DFT results

Q: What does r2SCAN+rVV10 give for rhombohedral Fr₃Ra₂SbBr₄ (R-3m)?
A: The cell volume per atom is 48 Å³/atom.

Q: What does r2SCAN meta-GGA give for rhombohedral Mn₅Nb₂O₁₂ (R-3)?
A: The cell volume per atom is 11 Å³/atom.

Q: What does r2SCAN+rVV10 give for orthorhombic Lu(OH)Se·H₂O (Pmm2)?
A: The cell volume per atom is 11 Å³/atom.

Q: What does DFT (PBEsol) give for Th4Ni3Rh (P21/m)?
A: The cell volume per atom is 21 Å³/atom.

Q: What does r2SCAN+U give for orthorhombic Fe₂BrF₅ (Imm2)?
A: The cell volume per atom is 15 Å³/atom.

Q: What does HSEsol give for olivine-type Mg₂GeSe₄?
A: The cell volume per atom is 23 Å³/atom.

Task: estimate the r2SCAN meta-GGA result for Li10Mn8Ni9Ge9 (Imm2).
Answer: cell volume per atom 12 Å³/atom

Task: estimate the DFT (PBE) result for rhombohedral NiHf₂Te₂ (R-3m).
Answer: cell volume per atom 25 Å³/atom

Q: What does r2SCAN meta-GGA give for NaCrVF6 (R3)?
A: The cell volume per atom is 13 Å³/atom.

Q: What does r2SCAN+U give for monoclinic RbCoO₂ (C2/c)?
A: The cell volume per atom is 17 Å³/atom.

Q: What does r2SCAN meta-GGA give for tetragonal CaPt₂AuSi (P4/nmm)?
A: The cell volume per atom is 18 Å³/atom.

Q: What does r2SCAN+D4 give for tetragonal Ti₂RhIrBi₂ (P-4m2)?
A: The cell volume per atom is 20 Å³/atom.